First-principles data

We ran r²SCAN+rVV10 on the reaction Si-C + CH3OH → Si-OCH3 + H-C of one molecule with one Si-C bond in organosilicate glass (SiCOH) with 25% of its bridges as Si-CH₂-Si (Si₃₂C₁₆O₄₈H₃₂ model) (site selected as typical, Si–C distance 1.86 Å, first shell of 2 O and 2 C for the attacked Si, 2 H and 2 Si for the leaving C, Si–C–neighbor angles 108°, 110°, 118°) (remark: not checked against measurements; the glass is a bond-switching model) and found that its insertion energy of the intact molecule from the gas phase to a site beside the bond in the empty glass is -0.62 eV.
When the reaction S-S + CH3OH → S-OCH3 + H-S of one molecule with one S-S bond in a-GeS₂ (single 2.06 Å S–S bond, a low-TS choice, attacked S linked to 1 S and 1 Ge, leaving S linked to 1 S and 1 Ge at an angle of 93° to the bond) is calculated with r²SCAN on r²SCAN+rVV10 geometries (remark: not checked against measurements; a learned potential made the glass), the insertion energy of the intact molecule from the gas phase to a site beside the bond in the empty glass is 0.14 eV.
When the reaction Si-O + NH3 → Si-NH2 + H-O of one molecule with one Si-O bond in amorphous SiOₓ with x = 1.5 (modelled as Si44O66) (at one 1.62 Å bond picked as typical, with the attacked Si bonded to 3 O and 1 Si, and the leaving O to 2 Si at an angle of 150° to the bond) is calculated with rev-vdW-DF2 on r²SCAN+rVV10 geometries (remark: not checked against measurements; the glass is a bond-switching model), the insertion energy of the intact molecule from the gas phase to a site beside the bond in the empty glass is -0.45 eV.
We ran PBE0-D3(BJ) on r²SCAN+rVV10 geometries on the reaction Si-O + NH3 → Si-NH2 + H-O of one molecule with one Si-O bond in densified a-SiO₂ (one bond selected for low E_product, r = 1.63 Å, θ(Si–O–Si) = 138°, nearest neighbors of attacked Si: 4 O, of leaving O: 2 Si) (remark: not checked against measurements; the glass is a bond-switching model; other bonds change too) and found that its insertion energy of the intact molecule from the gas phase to a site beside the bond in the empty glass is 0.26 eV.
We ran r²SCAN+rVV10 on the reaction Si-O + NH3 → Si-NH2 + H-O of one molecule with one Si-O bond in a-Zn₂SiO₄ (for a representative 1.61 Å bond between the Si under attack (bound to 4 O) and the leaving-group O (bound to 1 Si and 2 Zn, at 108° and 143° to the bond)) (remark: not checked against measurements; a learned potential made the glass; other bonds change too; the search is unsure in glasses with a metal) and found that its insertion energy of the intact molecule from the gas phase to a site beside the bond in the empty glass is 0.11 eV.
When the reaction Al-N + H2 → Al-H + H-N of one molecule with one Al-N bond in amorphous Al3O3N (at one 1.92 Å bond picked for a low transition state, with the attacked Al bonded to 1 O and 3 N, and the leaving N to 4 Al at angles of 101°, 106° and 133° to the bond) is calculated with r²SCAN+rVV10 (remark: not checked against measurements; a learned potential made the glass; the search is unsure in glasses with a metal), the insertion energy of the intact molecule from the gas phase to a site beside the bond in the empty glass is 0.67 eV.
When the reaction Al-O + HBr → Al-Br + H-O of one molecule with one Al-O bond in a-Al₂SiO₅ (at one 2.09 Å bond chosen for a low-lying TS, where the attacked Al has 5 O neighbors and the leaving O has 1 Si and 2 Al, at 92° and 132° to the bond) is calculated with rev-vdW-DF2 on r²SCAN+rVV10 geometries (remark: not checked against measurements; a learned potential made the glass; the search is unsure in glasses with a metal), the insertion energy of the intact molecule from the gas phase to a site beside the bond in the empty glass is -0.54 eV.
When the reaction Ti-O + NH3 → Ti-NH2 + H-O of one molecule with one Ti-O bond in a-TiSi₂O₆ (one site selected for a low-lying product, d(Ti–O) = 2.18 Å, ∠Ti–O–Ti = 92° and 98° involving this bond, attacked Ti with 6 O neighbors, leaving O with 3 Ti) is calculated with r²SCAN on r²SCAN+rVV10 geometries (remark: not checked against measurements; a learned potential made the glass; other bonds change too; the search is unsure in glasses with a metal), the insertion energy of the intact molecule from the gas phase to a site beside the bond in the empty glass is -0.75 eV.
When the reaction Si-N + H2S → Si-SH + H-N of one molecule with one Si-N bond in amorphous Si₄₀O₄₀N₁₈C₁₀H₁₄ cell representing SiOCN with 11 at.% H (cleavage of one typical 1.81 Å bond between the attacked Si (bonded to 2 O, 2 N) and N (bonded to 3 Si, at 106° and 127° to the cleaved bond)) is calculated with r²SCAN on r²SCAN+rVV10 geometries (remark: not checked against measurements; the glass is a bond-switching model), the insertion energy of the intact molecule from the gas phase to a site beside the bond in the empty glass is -0.08 eV.
We ran r²SCAN+rVV10 on the reaction B-C + HBr → B-Br + H-C of one molecule with one B-C bond in amorphous Si₂₈B₂₄N₅₄C₈H₁₀ cell representing SiBCN with 8 at.% H (at one 1.61 Å bond picked for a low transition state and for a low product, with the attacked B bonded to 2 N and 1 C, and the leaving C to 4 B at angles of 109°, 111° and 118° to the bond) (remark: not checked against measurements; the glass is a bond-switching model; this glass's gap and easiest reactions may be those of defects) and found that its insertion energy of the intact molecule from the gas phase to a site beside the bond in the empty glass is -0.76 eV.
When the reaction Ti-O + NH3 → Ti-NH2 + H-O of one molecule with one Ti-O bond in amorphous SrTiO3 (at one 1.78 Å bond picked as typical, with the attacked Ti bonded to 4 O, and the leaving O to 1 Ti and 3 Sr at angles of 99°, 108° and 133° to the bond) is calculated with r²SCAN+rVV10 (remark: not checked against measurements; a learned potential made the glass; other bonds change too; the search is unsure in glasses with a metal), the insertion energy of the intact molecule from the gas phase to a site beside the bond in the empty glass is 0.25 eV.
We ran r²SCAN+rVV10 on the reaction Ge-Se + H2O → Ge-OH + H-Se of one molecule with one Ge-Se bond in a-GeSe₂ (one bond chosen as representative, 2.4 Å long, coordination 4 Se at the attacked Ge and 2 Ge at the leaving Se, angle at that Se 101°) (remark: not checked against measurements; a learned potential made the glass) and found that its insertion energy of the intact molecule from the gas phase to a site beside the bond in the empty glass is -0.40 eV.
We ran rev-vdW-DF2 on r²SCAN+rVV10 geometries on the reaction Si-CH3 + CH3OH → Si-OCH3 + CH4 of one molecule with one Si-CH3 bond in Si₃₀C₁₀O₅₅H₃₀ model of organosilicate glass (SiCOH) with a methyl-to-silicon ratio of 1:3 (one bond selected for low E_product, r = 1.83 Å, θ(Si–C–X) = 110°/111°/112°, nearest neighbors of attacked Si: 3 O and 1 C, of leaving C: 3 H and 1 Si) (remark: not checked against measurements; the glass is a bond-switching model) and found that its insertion energy of the intact molecule from the gas phase to a site beside the bond in the empty glass is -0.37 eV.
When the reaction P-O + HBr → P-Br + H-O of one molecule with one P-O bond in amorphous phosphosilicate with a 1:8 phosphorus-to-silicon atom ratio (represented by Si₃₂P₄O₇₄) (single representative site, bond length 1.55 Å, bond angle 152° at the leaving O, nearest neighbors 4 O for the attacked P and 1 P and 1 Si for the leaving O) is calculated with r²SCAN+rVV10 (remark: not checked against measurements; the glass is a bond-switching model), the insertion energy of the intact molecule from the gas phase to a site beside the bond in the empty glass is -0.10 eV.
When the reaction Ge-O + CH3OH → Ge-OCH3 + H-O of one molecule with one Ge-O bond in a-GeO₂ (one scissile bond of 1.75 Å selected for a low-lying transition state, with 4 O around the target Ge and 2 Ge around the leaving O, whose other bond is at 113° to it) is calculated with r²SCAN+rVV10 (remark: not checked against measurements; a learned potential made the glass), the insertion energy of the intact molecule from the gas phase to a site beside the bond in the empty glass is -0.81 eV.
We ran r²SCAN on r²SCAN+rVV10 geometries on the reaction Si-H + CH3OH → Si-OCH3 + H2 of one molecule with one Si-H bond in hydrogenated amorphous silicon carbide (SiC:H) with 42% H (modelled as Si40C44H60) (at one 1.48 Å bond picked as typical, with the attacked Si bonded to 1 H, 1 C and 2 Si, and the leaving H to 1 Si) (remark: not checked against measurements; the glass is a bond-switching model) and found that its insertion energy of the intact molecule from the gas phase to a site beside the bond in the empty glass is 0.52 eV.